Relaxed structures from a DFT study of a neutral Ga atom on Al's site in clean AlAs(001)-c(4×4)β

They can include metastable forms and reference structures, such as a clean host or a free molecule. Learned potentials proposed many of the starting structures, and made any amorphous part.

A slab (Al47As62GaH12), relaxed in r2SCAN+rVV10 with the first 28 atoms held:
122
Lattice="11.331 0 0 0 11.331 0 0 0 32.5" pbc="T T F"
H 3.426 0.594 6
H 9.092 0.594 6
H 5.072 2.239 6
H 10.737 2.239 6
H 0.594 3.426 6
H 6.259 3.426 6
H 3.426 6.259 6
H 9.092 6.259 6
H 5.072 7.904 6
H 10.737 7.904 6
H 0.594 9.092 6
H 6.259 9.092 6
As 4.249 1.416 6.994
As 9.915 1.416 6.994
As 1.416 4.249 6.994
As 7.082 4.249 6.994
As 4.249 7.082 6.994
As 9.915 7.082 6.994
As 1.416 9.915 6.994
As 7.082 9.915 6.994
Al 0 0 8.41
Al 5.665 0 8.41
Al 2.833 2.833 8.41
Al 8.498 2.833 8.41
Al 0 5.665 8.41
Al 5.665 5.665 8.41
Al 2.833 8.498 8.41
Al 8.498 8.498 8.41
As 1.429 1.382 9.826
As 7.095 1.381 9.829
As 4.214 4.262 9.831
As 9.88 4.262 9.824
As 1.43 7.047 9.829
As 7.095 7.047 9.824
As 4.214 9.928 9.824
As 9.88 9.928 9.831
Al 5.638 2.803 11.22
Al 11.301 2.805 11.211
Al 5.637 8.47 11.209
Al 11.304 8.469 11.219
Al 2.771 5.606 11.28
Al 8.438 5.605 11.27
Al 2.773 11.27 11.272
Al 8.437 11.272 11.28
As 4.214 1.376 12.643
As 9.882 1.389 12.643
As 9.877 7.043 12.641
As 4.22 7.053 12.64
As 1.354 4.193 12.682
As 7.031 4.198 12.68
As 1.368 9.86 12.682
As 7.022 9.855 12.679
Al 2.791 2.777 14.072
Al 8.468 2.794 14.082
Al 5.622 5.635 14.074
Al 11.271 5.624 14.082
Al 8.457 8.443 14.074
Al 2.808 8.454 14.081
Al 5.61 11.284 14.081
Al 11.287 11.301 14.072
As 1.377 1.37 15.502
As 7.042 1.371 15.475
As 4.204 4.209 15.47
As 9.867 4.211 15.524
As 1.376 7.036 15.475
As 7.042 7.036 15.508
As 4.206 9.872 15.524
As 9.869 9.874 15.47
Al 5.613 2.783 16.879
Al 11.296 2.785 16.932
Al 2.78 5.61 16.885
Al 8.445 5.629 16.945
Al 5.633 8.449 16.938
Al 11.299 8.469 16.879
Al 2.782 11.292 16.94
Al 8.463 11.294 16.885
As 9.879 1.341 18.329
As 4.202 1.407 18.331
As 1.406 4.199 18.334
As 7.011 4.172 18.322
As 4.174 7.014 18.318
As 9.905 7.067 18.317
As 1.34 9.876 18.336
As 7.063 9.903 18.324
Al 8.446 2.756 19.719
Al 5.536 5.537 19.724
Al 11.319 5.634 19.719
Al 2.761 8.446 19.724
Al 8.542 8.539 19.724
Al 5.629 11.319 19.724
Al 2.786 2.784 19.805
Al 11.291 11.293 19.805
As 7.037 7.04 20.907
As 9.942 4.136 21.057
As 4.139 9.938 21.069
As 1.37 1.376 21.211
As 7.04 1.372 21.197
As 1.374 7.037 21.197
As 4.173 4.175 21.311
As 9.903 9.904 21.311
Ga 8.458 5.618 22.223
Al 5.623 8.455 22.244
Al 2.791 11.286 22.649
Al 8.546 0.141 22.698
Al 5.536 2.61 22.692
Al 11.281 2.797 22.653
Al 2.605 5.531 22.698
Al 0.137 8.542 22.692
As 7.112 4.337 23.776
As 9.74 6.965 23.775
As 4.327 7.097 23.78
As 6.98 9.751 23.781
As 4.132 1.291 24.214
As 9.947 1.46 24.22
As 1.286 4.13 24.221
As 1.455 9.946 24.215
As 6.132 6.128 25.211
As 7.949 7.945 25.21
As 8.849 3.395 25.29
As 10.682 5.228 25.289
As 3.391 8.853 25.284
As 5.224 10.688 25.285

A slab (Al47As62GaH12), relaxed in r2SCAN+rVV10 with the first 28 atoms held:
122
Lattice="11.331 0 0 0 11.331 0 0 0 32.5" pbc="T T F"
H 3.426 0.594 6
H 9.092 0.594 6
H 5.072 2.239 6
H 10.737 2.239 6
H 0.594 3.426 6
H 6.259 3.426 6
H 3.426 6.259 6
H 9.092 6.259 6
H 5.072 7.904 6
H 10.737 7.904 6
H 0.594 9.092 6
H 6.259 9.092 6
As 4.249 1.416 6.994
As 9.915 1.416 6.994
As 1.416 4.249 6.994
As 7.082 4.249 6.994
As 4.249 7.082 6.994
As 9.915 7.082 6.994
As 1.416 9.915 6.994
As 7.082 9.915 6.994
Al 0 0 8.41
Al 5.665 0 8.41
Al 2.833 2.833 8.41
Al 8.498 2.833 8.41
Al 0 5.665 8.41
Al 5.665 5.665 8.41
Al 2.833 8.498 8.41
Al 8.498 8.498 8.41
As 1.429 1.381 9.826
As 7.095 1.381 9.829
As 4.214 4.262 9.831
As 9.88 4.262 9.824
As 1.43 7.047 9.829
As 7.095 7.047 9.824
As 4.214 9.928 9.824
As 9.88 9.928 9.831
Al 5.637 2.802 11.22
Al 11.301 2.805 11.211
Al 5.637 8.47 11.209
Al 11.304 8.469 11.22
Al 2.771 5.605 11.28
Al 8.438 5.605 11.27
Al 2.773 11.27 11.272
Al 8.437 11.272 11.28
As 4.214 1.376 12.643
As 9.882 1.389 12.643
As 9.877 7.044 12.641
As 4.22 7.053 12.64
As 1.354 4.192 12.682
As 7.031 4.198 12.679
As 1.368 9.86 12.682
As 7.022 9.855 12.679
Al 2.791 2.777 14.073
Al 8.468 2.794 14.081
Al 5.621 5.635 14.074
Al 11.271 5.624 14.082
Al 8.457 8.443 14.074
Al 2.808 8.454 14.081
Al 5.61 11.284 14.082
Al 11.287 11.301 14.073
As 1.376 1.371 15.503
As 7.042 1.371 15.475
As 4.203 4.21 15.471
As 9.867 4.212 15.523
As 1.377 7.036 15.476
As 7.042 7.036 15.508
As 4.206 9.872 15.524
As 9.869 9.875 15.471
Al 5.614 2.784 16.878
Al 11.295 2.786 16.932
Al 2.78 5.61 16.886
Al 8.445 5.629 16.946
Al 5.633 8.448 16.938
Al 11.298 8.468 16.879
Al 2.781 11.29 16.939
Al 8.464 11.294 16.886
As 9.877 1.342 18.33
As 4.201 1.406 18.328
As 1.404 4.2 18.335
As 7.011 4.173 18.322
As 4.175 7.014 18.32
As 9.906 7.066 18.319
As 1.339 9.875 18.335
As 7.065 9.902 18.323
Al 8.447 2.761 19.723
Al 5.541 5.54 19.725
Al 11.318 5.632 19.725
Al 2.759 8.445 19.724
Al 8.541 8.538 19.727
Al 5.628 11.317 19.719
Al 2.785 2.783 19.802
Al 11.291 11.293 19.804
As 7.041 7.038 20.917
As 9.939 4.139 21.068
As 4.138 9.94 21.067
As 1.373 1.373 21.21
As 7.043 1.365 21.191
As 1.375 7.037 21.2
As 4.17 4.175 21.303
As 9.904 9.905 21.311
Al 8.455 5.617 22.245
Al 5.619 8.454 22.239
Al 2.789 11.282 22.647
Al 8.547 0.142 22.699
Ga 5.516 2.585 22.68
Al 11.283 2.792 22.65
Al 2.607 5.526 22.699
Al 0.141 8.547 22.696
As 7.092 4.317 23.773
As 9.751 6.98 23.778
As 4.328 7.093 23.777
As 6.978 9.751 23.774
As 4.12 1.296 24.223
As 9.947 1.459 24.22
As 1.286 4.127 24.22
As 1.46 9.948 24.22
As 6.133 6.126 25.206
As 7.945 7.947 25.209
As 8.846 3.395 25.284
As 10.682 5.225 25.286
As 3.395 8.847 25.283
As 5.228 10.679 25.283

A slab (Al47As62GaH12), relaxed in r2SCAN+rVV10 with the first 28 atoms held:
122
Lattice="11.331 0 0 0 11.331 0 0 0 32.5" pbc="T T F"
H 3.426 0.594 6
H 9.092 0.594 6
H 5.072 2.239 6
H 10.737 2.239 6
H 0.594 3.426 6
H 6.259 3.426 6
H 3.426 6.259 6
H 9.092 6.259 6
H 5.072 7.904 6
H 10.737 7.904 6
H 0.594 9.092 6
H 6.259 9.092 6
As 4.249 1.416 6.994
As 9.915 1.416 6.994
As 1.416 4.249 6.994
As 7.082 4.249 6.994
As 4.249 7.082 6.994
As 9.915 7.082 6.994
As 1.416 9.915 6.994
As 7.082 9.915 6.994
Al 0 0 8.41
Al 5.665 0 8.41
Al 2.833 2.833 8.41
Al 8.498 2.833 8.41
Al 0 5.665 8.41
Al 5.665 5.665 8.41
Al 2.833 8.498 8.41
Al 8.498 8.498 8.41
As 1.429 1.382 9.825
As 7.095 1.381 9.829
As 4.214 4.262 9.831
As 9.88 4.262 9.824
As 1.43 7.047 9.829
As 7.095 7.047 9.824
As 4.214 9.928 9.824
As 9.88 9.928 9.831
Al 5.637 2.802 11.22
Al 11.301 2.805 11.211
Al 5.637 8.47 11.209
Al 11.304 8.469 11.22
Al 2.771 5.605 11.281
Al 8.438 5.605 11.27
Al 2.773 11.27 11.272
Al 8.437 11.272 11.281
As 4.214 1.376 12.643
As 9.882 1.389 12.643
As 9.877 7.043 12.64
As 4.22 7.053 12.64
As 1.354 4.192 12.682
As 7.031 4.198 12.679
As 1.368 9.861 12.682
As 7.022 9.855 12.679
Al 2.791 2.777 14.073
Al 8.468 2.794 14.082
Al 5.622 5.635 14.074
Al 11.271 5.624 14.082
Al 8.457 8.443 14.074
Al 2.808 8.454 14.082
Al 5.61 11.284 14.082
Al 11.287 11.301 14.073
As 1.377 1.371 15.503
As 7.041 1.371 15.475
As 4.204 4.209 15.47
As 9.867 4.212 15.524
As 1.376 7.037 15.475
As 7.042 7.036 15.508
As 4.207 9.871 15.525
As 9.869 9.874 15.47
Al 5.614 2.784 16.878
Al 11.296 2.786 16.932
Al 2.78 5.611 16.884
Al 8.445 5.628 16.947
Al 5.634 8.448 16.94
Al 11.297 8.467 16.879
Al 2.782 11.291 16.939
Al 8.462 11.293 16.884
As 9.875 1.342 18.328
As 4.203 1.407 18.329
As 1.404 4.202 18.333
As 7.011 4.172 18.325
As 4.176 7.012 18.319
As 9.905 7.066 18.32
As 1.34 9.874 18.334
As 7.065 9.901 18.324
Al 8.447 2.758 19.724
Al 5.539 5.539 19.728
Al 11.318 5.632 19.724
Al 2.762 8.446 19.723
Al 8.54 8.537 19.728
Al 5.629 11.318 19.723
Al 2.789 2.788 19.799
Al 11.288 11.29 19.8
As 7.038 7.04 20.922
As 9.939 4.139 21.068
As 4.137 9.941 21.064
As 1.361 1.385 21.194
As 7.04 1.37 21.198
As 1.377 7.038 21.198
As 4.174 4.171 21.312
As 9.906 9.903 21.313
Al 8.457 5.62 22.245
Al 5.617 8.462 22.245
Ga 2.776 11.301 22.627
Al 8.547 0.138 22.698
Al 5.532 2.601 22.695
Al 11.285 2.794 22.652
Al 2.607 5.53 22.697
Al 0.145 8.545 22.696
As 7.098 4.323 23.782
As 9.754 6.979 23.782
As 4.326 7.098 23.781
As 6.979 9.751 23.783
As 4.12 1.272 24.213
As 9.951 1.456 24.219
As 1.291 4.127 24.22
As 1.475 9.958 24.213
As 6.132 6.131 25.21
As 7.948 7.945 25.212
As 8.855 3.39 25.287
As 10.687 5.222 25.288
As 3.392 8.852 25.288
As 5.225 10.686 25.29

A slab (Al47As62GaH12), relaxed in r2SCAN+rVV10 with the first 28 atoms held:
122
Lattice="11.331 0 0 0 11.331 0 0 0 32.5" pbc="T T F"
H 3.426 0.594 6
H 9.092 0.594 6
H 5.072 2.239 6
H 10.737 2.239 6
H 0.594 3.426 6
H 6.259 3.426 6
H 3.426 6.259 6
H 9.092 6.259 6
H 5.072 7.904 6
H 10.737 7.904 6
H 0.594 9.092 6
H 6.259 9.092 6
As 4.249 1.416 6.994
As 9.915 1.416 6.994
As 1.416 4.249 6.994
As 7.082 4.249 6.994
As 4.249 7.082 6.994
As 9.915 7.082 6.994
As 1.416 9.915 6.994
As 7.082 9.915 6.994
Al 0 0 8.41
Al 5.665 0 8.41
Al 2.833 2.833 8.41
Al 8.498 2.833 8.41
Al 0 5.665 8.41
Al 5.665 5.665 8.41
Al 2.833 8.498 8.41
Al 8.498 8.498 8.41
As 1.429 1.381 9.826
As 7.095 1.381 9.829
As 4.214 4.262 9.831
As 9.88 4.262 9.824
As 1.43 7.047 9.829
As 7.095 7.047 9.824
As 4.214 9.928 9.824
As 9.88 9.928 9.831
Al 5.637 2.802 11.22
Al 11.301 2.805 11.211
Al 5.637 8.47 11.209
Al 11.304 8.469 11.219
Al 2.771 5.605 11.28
Al 8.438 5.605 11.27
Al 2.773 11.27 11.272
Al 8.437 11.272 11.28
As 4.214 1.376 12.643
As 9.882 1.389 12.643
As 9.877 7.044 12.641
As 4.22 7.053 12.64
As 1.354 4.193 12.682
As 7.031 4.198 12.679
As 1.368 9.86 12.682
As 7.022 9.855 12.679
Al 2.791 2.777 14.073
Al 8.468 2.794 14.081
Al 5.622 5.635 14.074
Al 11.271 5.624 14.082
Al 8.458 8.444 14.074
Al 2.808 8.454 14.081
Al 5.61 11.284 14.082
Al 11.287 11.301 14.073
As 1.376 1.371 15.503
As 7.042 1.371 15.476
As 4.204 4.209 15.469
As 9.866 4.211 15.524
As 1.377 7.036 15.476
As 7.042 7.037 15.507
As 4.206 9.871 15.524
As 9.869 9.875 15.471
Al 5.612 2.784 16.878
Al 11.296 2.786 16.932
Al 2.78 5.607 16.885
Al 8.445 5.631 16.946
Al 5.636 8.449 16.939
Al 11.298 8.468 16.879
Al 2.782 11.291 16.939
Al 8.464 11.294 16.886
As 9.877 1.343 18.329
As 4.203 1.406 18.329
As 1.404 4.2 18.334
As 7.013 4.17 18.32
As 4.173 7.015 18.315
As 9.905 7.067 18.318
As 1.341 9.874 18.335
As 7.065 9.903 18.324
Al 8.447 2.759 19.726
Ga 5.537 5.538 19.718
Al 11.317 5.632 19.723
Al 2.761 8.445 19.726
Al 8.537 8.534 19.725
Al 5.63 11.319 19.723
Al 2.787 2.785 19.8
Al 11.291 11.293 19.803
As 7.037 7.036 20.923
As 9.94 4.138 21.067
As 4.138 9.941 21.067
As 1.374 1.374 21.207
As 7.039 1.373 21.198
As 1.374 7.038 21.198
As 4.173 4.173 21.304
As 9.903 9.903 21.309
Al 8.457 5.618 22.242
Al 5.619 8.458 22.241
Al 11.287 2.792 22.648
Al 2.791 11.287 22.648
Al 8.547 0.14 22.695
Al 5.533 2.609 22.692
Al 2.609 5.532 22.693
Al 0.141 8.547 22.695
As 7.098 4.325 23.779
As 9.752 6.98 23.777
As 4.326 7.098 23.778
As 6.98 9.751 23.777
As 4.128 1.292 24.214
As 9.951 1.458 24.215
As 1.291 4.128 24.215
As 1.457 9.95 24.216
As 6.132 6.132 25.208
As 7.948 7.947 25.208
As 8.856 3.392 25.284
As 10.688 5.224 25.283
As 3.393 8.855 25.283
As 5.224 10.688 25.282

A slab (Al47As62GaH12), relaxed in r2SCAN+rVV10 with the first 28 atoms held:
122
Lattice="11.331 0 0 0 11.331 0 0 0 32.5" pbc="T T F"
H 3.426 0.594 6
H 9.092 0.594 6
H 5.072 2.239 6
H 10.737 2.239 6
H 0.594 3.426 6
H 6.259 3.426 6
H 3.426 6.259 6
H 9.092 6.259 6
H 5.072 7.904 6
H 10.737 7.904 6
H 0.594 9.092 6
H 6.259 9.092 6
As 4.249 1.416 6.994
As 9.915 1.416 6.994
As 1.416 4.249 6.994
As 7.082 4.249 6.994
As 4.249 7.082 6.994
As 9.915 7.082 6.994
As 1.416 9.915 6.994
As 7.082 9.915 6.994
Al 0 0 8.41
Al 5.665 0 8.41
Al 2.833 2.833 8.41
Al 8.498 2.833 8.41
Al 0 5.665 8.41
Al 5.665 5.665 8.41
Al 2.833 8.498 8.41
Al 8.498 8.498 8.41
As 1.429 1.381 9.826
As 7.095 1.381 9.829
As 4.214 4.262 9.831
As 9.88 4.262 9.824
As 1.43 7.047 9.829
As 7.095 7.047 9.824
As 4.214 9.928 9.824
As 9.88 9.928 9.831
Al 5.637 2.802 11.22
Al 11.302 2.805 11.211
Al 5.637 8.469 11.209
Al 11.304 8.469 11.219
Al 2.771 5.605 11.28
Al 8.438 5.605 11.27
Al 2.773 11.27 11.272
Al 8.437 11.272 11.28
As 4.214 1.376 12.643
As 9.882 1.389 12.643
As 9.877 7.044 12.641
As 4.22 7.053 12.64
As 1.355 4.192 12.682
As 7.031 4.198 12.679
As 1.368 9.861 12.682
As 7.022 9.855 12.679
Al 2.791 2.777 14.073
Al 8.468 2.794 14.081
Al 5.622 5.635 14.074
Al 11.271 5.625 14.081
Al 8.457 8.443 14.075
Al 2.808 8.454 14.081
Al 5.61 11.284 14.081
Al 11.287 11.301 14.073
As 1.376 1.371 15.503
As 7.042 1.371 15.475
As 4.205 4.209 15.471
As 9.867 4.212 15.523
As 1.377 7.036 15.475
As 7.042 7.036 15.509
As 4.206 9.872 15.524
As 9.869 9.875 15.471
Al 5.615 2.782 16.879
Al 11.295 2.788 16.932
Al 2.78 5.61 16.885
Al 8.446 5.628 16.946
Al 5.633 8.449 16.939
Al 11.298 8.468 16.878
Al 2.782 11.291 16.939
Al 8.461 11.294 16.886
As 9.879 1.34 18.327
As 4.202 1.407 18.328
As 1.405 4.2 18.334
As 7.011 4.173 18.322
As 4.176 7.012 18.318
As 9.905 7.067 18.318
As 1.339 9.876 18.334
As 7.064 9.902 18.324
Ga 8.45 2.757 19.719
Al 5.539 5.538 19.727
Al 11.316 5.63 19.721
Al 2.76 8.445 19.721
Al 8.54 8.538 19.726
Al 5.63 11.321 19.721
Al 2.786 2.785 19.803
Al 11.29 11.293 19.805
As 7.039 7.039 20.917
As 9.938 4.139 21.068
As 4.138 9.94 21.064
As 1.374 1.373 21.207
As 7.039 1.374 21.195
As 1.372 7.038 21.196
As 4.172 4.175 21.309
As 9.903 9.904 21.31
Al 8.455 5.619 22.241
Al 5.62 8.459 22.24
Al 11.283 2.789 22.645
Al 2.792 11.284 22.647
Al 8.547 0.143 22.693
Al 5.534 2.61 22.691
Al 2.605 5.532 22.694
Al 0.141 8.547 22.694
As 7.098 4.325 23.78
As 9.752 6.978 23.777
As 4.325 7.099 23.777
As 6.979 9.754 23.777
As 4.132 1.288 24.21
As 9.949 1.458 24.216
As 1.285 4.129 24.212
As 1.458 9.95 24.216
As 6.131 6.133 25.206
As 7.947 7.948 25.206
As 8.854 3.392 25.285
As 10.686 5.225 25.285
As 3.392 8.854 25.283
As 5.224 10.687 25.284

A slab (Al47As62GaH12), relaxed in r2SCAN+rVV10 with the first 28 atoms held:
122
Lattice="11.331 0 0 0 11.331 0 0 0 32.5" pbc="T T F"
H 3.426 0.594 6
H 9.092 0.594 6
H 5.072 2.239 6
H 10.737 2.239 6
H 0.594 3.426 6
H 6.259 3.426 6
H 3.426 6.259 6
H 9.092 6.259 6
H 5.072 7.904 6
H 10.737 7.904 6
H 0.594 9.092 6
H 6.259 9.092 6
As 4.249 1.416 6.994
As 9.915 1.416 6.994
As 1.416 4.249 6.994
As 7.082 4.249 6.994
As 4.249 7.082 6.994
As 9.915 7.082 6.994
As 1.416 9.915 6.994
As 7.082 9.915 6.994
Al 0 0 8.41
Al 5.665 0 8.41
Al 2.833 2.833 8.41
Al 8.498 2.833 8.41
Al 0 5.665 8.41
Al 5.665 5.665 8.41
Al 2.833 8.498 8.41
Al 8.498 8.498 8.41
As 1.429 1.381 9.826
As 7.095 1.381 9.829
As 4.214 4.262 9.831
As 9.88 4.262 9.824
As 1.43 7.047 9.829
As 7.095 7.047 9.824
As 4.214 9.928 9.824
As 9.88 9.928 9.831
Al 5.637 2.803 11.22
Al 11.301 2.805 11.211
Al 5.637 8.47 11.209
Al 11.304 8.469 11.219
Al 2.771 5.606 11.28
Al 8.438 5.605 11.27
Al 2.773 11.27 11.272
Al 8.437 11.272 11.28
As 4.214 1.376 12.643
As 9.882 1.389 12.643
As 9.877 7.043 12.641
As 4.22 7.053 12.64
As 1.354 4.192 12.681
As 7.032 4.198 12.68
As 1.368 9.86 12.682
As 7.022 9.855 12.679
Al 2.791 2.777 14.073
Al 8.468 2.794 14.082
Al 5.622 5.636 14.074
Al 11.271 5.624 14.081
Al 8.457 8.443 14.074
Al 2.808 8.454 14.082
Al 5.61 11.285 14.082
Al 11.287 11.301 14.072
As 1.376 1.371 15.502
As 7.041 1.371 15.476
As 4.204 4.21 15.47
As 9.867 4.212 15.524
As 1.377 7.035 15.476
As 7.042 7.036 15.508
As 4.206 9.873 15.525
As 9.869 9.874 15.47
Al 5.613 2.786 16.879
Al 11.297 2.785 16.932
Al 2.781 5.608 16.886
Al 8.445 5.629 16.945
Al 5.633 8.449 16.939
Al 11.298 8.467 16.878
Al 2.78 11.292 16.939
Al 8.463 11.294 16.885
As 9.877 1.342 18.328
As 4.203 1.405 18.328
As 1.403 4.201 18.333
As 7.011 4.172 18.323
As 4.175 7.014 18.318
As 9.906 7.066 18.318
As 1.34 9.874 18.333
As 7.064 9.903 18.323
Al 8.448 2.758 19.722
Al 5.537 5.538 19.724
Al 11.318 5.631 19.724
Al 2.76 8.446 19.722
Al 8.541 8.538 19.724
Al 5.63 11.32 19.724
Ga 2.785 2.782 19.801
Al 11.292 11.294 19.8
As 7.039 7.038 20.915
As 9.939 4.139 21.066
As 4.138 9.94 21.066
As 1.372 1.372 21.209
As 7.04 1.373 21.197
As 1.374 7.039 21.197
As 4.172 4.173 21.307
As 9.905 9.905 21.309
Al 8.457 5.62 22.24
Al 5.621 8.458 22.239
Al 11.287 2.796 22.646
Al 2.795 11.287 22.647
Al 8.547 0.14 22.695
Al 5.529 2.605 22.691
Al 2.604 5.528 22.692
Al 0.141 8.547 22.694
As 7.096 4.326 23.775
As 9.752 6.98 23.777
As 4.326 7.096 23.773
As 6.98 9.752 23.777
As 4.129 1.289 24.216
As 9.952 1.458 24.213
As 1.289 4.129 24.217
As 1.458 9.951 24.214
As 6.131 6.131 25.205
As 7.947 7.946 25.207
As 8.853 3.391 25.28
As 10.684 5.224 25.283
As 3.392 8.853 25.279
As 5.224 10.685 25.283

A slab (Al47As62GaH12), relaxed in r2SCAN+rVV10 with the first 28 atoms held:
122
Lattice="11.331 0 0 0 11.331 0 0 0 32.5" pbc="T T F"
H 3.426 0.594 6
H 9.092 0.594 6
H 5.072 2.239 6
H 10.737 2.239 6
H 0.594 3.426 6
H 6.259 3.426 6
H 3.426 6.259 6
H 9.092 6.259 6
H 5.072 7.904 6
H 10.737 7.904 6
H 0.594 9.092 6
H 6.259 9.092 6
As 4.249 1.416 6.994
As 9.915 1.416 6.994
As 1.416 4.249 6.994
As 7.082 4.249 6.994
As 4.249 7.082 6.994
As 9.915 7.082 6.994
As 1.416 9.915 6.994
As 7.082 9.915 6.994
Al 0 0 8.41
Al 5.665 0 8.41
Al 2.833 2.833 8.41
Al 8.498 2.833 8.41
Al 0 5.665 8.41
Al 5.665 5.665 8.41
Al 2.833 8.498 8.41
Al 8.498 8.498 8.41
As 1.429 1.382 9.825
As 7.095 1.381 9.829
As 4.214 4.262 9.831
As 9.88 4.262 9.824
As 1.43 7.047 9.829
As 7.095 7.047 9.823
As 4.214 9.928 9.824
As 9.88 9.928 9.831
Al 5.637 2.802 11.219
Al 11.301 2.805 11.211
Al 5.637 8.469 11.209
Al 11.304 8.469 11.219
Al 2.771 5.605 11.281
Al 8.438 5.605 11.27
Al 2.773 11.27 11.272
Al 8.437 11.272 11.281
As 4.214 1.376 12.643
As 9.882 1.39 12.643
As 9.877 7.044 12.64
As 4.221 7.053 12.641
As 1.353 4.192 12.682
As 7.031 4.198 12.679
As 1.368 9.861 12.682
As 7.022 9.854 12.68
Al 2.791 2.777 14.072
Al 8.466 2.795 14.082
Al 5.623 5.634 14.075
Al 11.27 5.626 14.082
Al 8.459 8.442 14.075
Al 2.808 8.454 14.081
Al 5.61 11.284 14.081
Al 11.288 11.301 14.072
As 1.376 1.372 15.502
As 7.042 1.37 15.474
As 4.203 4.209 15.469
As 9.867 4.211 15.523
As 1.377 7.036 15.474
As 7.041 7.038 15.507
As 4.207 9.871 15.524
As 9.869 9.875 15.469
Al 5.615 2.785 16.875
Al 11.295 2.787 16.934
Al 2.78 5.61 16.885
Ga 8.443 5.629 16.945
Al 5.634 8.448 16.94
Al 11.297 8.467 16.875
Al 2.782 11.291 16.938
Al 8.464 11.294 16.885
As 9.878 1.341 18.329
As 4.203 1.408 18.328
As 1.405 4.2 18.334
As 7.011 4.17 18.323
As 4.175 7.013 18.318
As 9.906 7.066 18.317
As 1.338 9.874 18.333
As 7.064 9.903 18.323
Al 8.45 2.759 19.721
Al 5.539 5.54 19.723
Al 11.316 5.63 19.721
Al 2.76 8.446 19.722
Al 8.539 8.537 19.723
Al 5.63 11.319 19.722
Al 2.787 2.784 19.803
Al 11.291 11.292 19.803
As 7.04 7.038 20.915
As 9.94 4.138 21.066
As 4.137 9.94 21.065
As 1.374 1.373 21.207
As 7.039 1.374 21.195
As 1.373 7.038 21.195
As 4.174 4.174 21.308
As 9.904 9.904 21.308
Al 8.458 5.619 22.24
Al 5.621 8.458 22.238
Al 11.286 2.792 22.647
Al 2.792 11.285 22.648
Al 8.546 0.14 22.693
Al 5.531 2.606 22.693
Al 2.605 5.53 22.693
Al 0.141 8.547 22.693
As 7.098 4.325 23.777
As 9.752 6.979 23.776
As 4.325 7.098 23.774
As 6.979 9.752 23.776
As 4.129 1.288 24.215
As 9.949 1.458 24.214
As 1.289 4.128 24.216
As 1.458 9.949 24.215
As 6.131 6.132 25.205
As 7.947 7.947 25.206
As 8.854 3.391 25.283
As 10.686 5.224 25.284
As 3.393 8.853 25.281
As 5.225 10.685 25.283

A slab (Al47As62GaH12), relaxed in r2SCAN+rVV10 with the first 28 atoms held:
122
Lattice="11.331 0 0 0 11.331 0 0 0 32.5" pbc="T T F"
H 3.426 0.594 6
H 9.092 0.594 6
H 5.072 2.239 6
H 10.737 2.239 6
H 0.594 3.426 6
H 6.259 3.426 6
H 3.426 6.259 6
H 9.092 6.259 6
H 5.072 7.904 6
H 10.737 7.904 6
H 0.594 9.092 6
H 6.259 9.092 6
As 4.249 1.416 6.994
As 9.915 1.416 6.994
As 1.416 4.249 6.994
As 7.082 4.249 6.994
As 4.249 7.082 6.994
As 9.915 7.082 6.994
As 1.416 9.915 6.994
As 7.082 9.915 6.994
Al 0 0 8.41
Al 5.665 0 8.41
Al 2.833 2.833 8.41
Al 8.498 2.833 8.41
Al 0 5.665 8.41
Al 5.665 5.665 8.41
Al 2.833 8.498 8.41
Al 8.498 8.498 8.41
As 1.429 1.382 9.826
As 7.095 1.381 9.829
As 4.214 4.262 9.831
As 9.88 4.262 9.824
As 1.43 7.047 9.829
As 7.095 7.047 9.824
As 4.214 9.928 9.824
As 9.88 9.928 9.831
Al 5.637 2.802 11.219
Al 11.301 2.805 11.212
Al 5.637 8.47 11.21
Al 11.304 8.469 11.219
Al 2.771 5.605 11.28
Al 8.438 5.605 11.27
Al 2.773 11.27 11.272
Al 8.437 11.272 11.28
As 4.214 1.376 12.642
As 9.881 1.389 12.643
As 9.877 7.044 12.64
As 4.22 7.052 12.641
As 1.355 4.193 12.682
As 7.032 4.198 12.679
As 1.368 9.86 12.681
As 7.022 9.856 12.68
Al 2.792 2.776 14.073
Al 8.467 2.796 14.082
Al 5.623 5.634 14.075
Al 11.271 5.624 14.081
Al 8.457 8.443 14.074
Al 2.808 8.454 14.081
Al 5.608 11.285 14.082
Al 11.287 11.301 14.072
As 1.376 1.371 15.502
As 7.042 1.37 15.474
As 4.203 4.21 15.469
As 9.867 4.212 15.523
As 1.377 7.035 15.475
As 7.042 7.037 15.507
As 4.206 9.871 15.523
As 9.868 9.875 15.47
Ga 5.614 2.784 16.876
Al 11.296 2.786 16.931
Al 2.781 5.609 16.886
Al 8.443 5.628 16.944
Al 5.633 8.449 16.938
Al 11.298 8.468 16.877
Al 2.783 11.292 16.936
Al 8.463 11.295 16.886
As 9.878 1.342 18.328
As 4.204 1.405 18.328
As 1.405 4.2 18.333
As 7.01 4.173 18.323
As 4.174 7.014 18.318
As 9.905 7.066 18.317
As 1.34 9.876 18.333
As 7.065 9.902 18.323
Al 8.446 2.757 19.72
Al 5.535 5.538 19.724
Al 11.317 5.632 19.721
Al 2.76 8.446 19.722
Al 8.541 8.537 19.724
Al 5.633 11.32 19.721
Al 2.789 2.786 19.801
Al 11.292 11.293 19.802
As 7.04 7.037 20.914
As 9.938 4.138 21.063
As 4.138 9.941 21.064
As 1.375 1.373 21.205
As 7.04 1.372 21.197
As 1.374 7.039 21.196
As 4.173 4.174 21.309
As 9.904 9.904 21.308
Al 8.457 5.619 22.24
Al 5.621 8.458 22.237
Al 11.286 2.792 22.644
Al 2.792 11.286 22.647
Al 8.547 0.139 22.694
Al 5.531 2.606 22.693
Al 2.605 5.531 22.694
Al 0.141 8.547 22.693
As 7.098 4.325 23.777
As 9.752 6.979 23.776
As 4.326 7.099 23.774
As 6.979 9.751 23.776
As 4.129 1.289 24.215
As 9.951 1.458 24.213
As 1.287 4.128 24.214
As 1.458 9.949 24.215
As 6.131 6.132 25.204
As 7.947 7.946 25.206
As 8.854 3.391 25.282
As 10.686 5.224 25.283
As 3.393 8.853 25.281
As 5.225 10.686 25.282
